First-principles data

Compound & System & Functional & Remark & Adsorption energy before reaction (negative if bound) [eV] & Reaction energy (from the separated reactants to the product) [eV] \\
\hline
bare α-quartz SiO2(0001), closed by siloxane bridges & etch step (*O)4Si + HCl(g) → (*O)3SiCl + *OH (HCl breaking the Si-O back bond), 1.44 nm² cell & HSE06-D3(BJ)//r2SCAN+rVV10 with a CCSD(T) cluster correction & not checked against measurements & -0.23 & -0.40 \\